crystal	space group	case	method	result
Ni$_3$Sb	I4/mmm	-	r2SCAN meta-GGA	cell parameter a 3.675 Å; c lattice constant 14.91 Å; mass per unit volume 9.828 g/cm³; average nearest-neighbor distance 2.555 Å; min. internuclear distance 2.542 Å
Zr$_2$AgAl	P4/mmm	-	r2SCAN meta-GGA	cell parameter a 3.065 Å; c lattice constant 8.247 Å
LiRaAgAs$_2$	I$\bar{4}$m2	substitutional antimony impurity at the arsenic site, 1 in 10	r2SCAN meta-GGA	cell parameter a 4.709 Å; c lattice constant 10.91 Å; average of the 5 shortest interatomic distances from the doping site 2.824 Å; atomic volume change ΔΩ/Ω$_0$ 1.946 %
FeAlSi	I4mm	-	DFT (PBEsol)	cell parameter a 3.039 Å; c lattice constant 7.791 Å